Compound  System  Method  Remark  Result
the reaction HCOOH* → HCO* + OH* on Mo(321) precovered with 2.4 (Cp) per nm²  1.67 nm² cell  RPBE//rev-vdW-DF2  the layer rearranges into a lower form than its reference; the layer has a lower arrangement that the search missed  reverse activation barrier from the separately adsorbed products 1.79 eV
Si3H8* → SiH3SiHSiH3* + H* over Si-terminated TaSi2(10-12) in the presence of 7.9 CH3 per nm²  supercell area of 1.53 nm²  optB88-vdW//rev-vdW-DF2  the same calculation in rev-vdW-DF2 missed its lab check on clean surfaces' barriers; the surface itself rearranges; the layer rearranges into a higher form than its reference, and a lower one may exist; an adsorbed state may be short-lived; the layer has a lower arrangement that the search missed; the saddle has no imaginary mode on a rigid slab; counts from the reactant's rearranged layer; the top may be too high, as its layer is in a higher form than the reactant's; the saddle is mainly another motion than the bond's breaking; further bonds break past the saddle  reverse activation barrier from the separately adsorbed products 2.06 eV
the reaction CO* → C* + O* on Al/Co-terminated CoAl(110) precovered with 6.6 O per nm²  0.91 nm² cell  optB88-vdW//rev-vdW-DF2  the same calculation in rev-vdW-DF2 missed its lab check on clean surfaces' barriers  reverse activation barrier from the separately adsorbed products 1.61 eV; energy of the transition state less that on the clean surface, both relative to the gas -0.39 eV
NiCl2(a) → NiCl(a) + Cl(a) on Si-terminated NiSi2(111) predosed to a coverage of 7.8 H atoms/nm²  supercell area of 1.15 nm²  r2SCAN+rVV10//rev-vdW-DF2  the same calculation in rev-vdW-DF2 missed its lab check on clean surfaces' barriers; an adsorbed state may be short-lived; the layer rearranges into a higher form than its reference, and a lower one may exist  reverse activation barrier from the separately adsorbed products 0.79 eV